Computed values

When BiSbTe$_3$ in Cm, monoclinic is calculated with HISS (remark: doubtful: it includes the strain energy of another functional's geometry), the excess enthalpy over a mechanical mixture of R3m Bi$_2$Te$_3$ and R3m Sb$_2$Te$_3$ is -1.366 meV atom⁻¹.
When Bi3SbTe6 in Cm is calculated with LDA (remark: doubtful: it includes the strain energy of another functional's geometry), the excess enthalpy over a mechanical mixture of R3m Bi$_2$Te$_3$ and R3m Sb$_2$Te$_3$ is 1.458 meV atom⁻¹.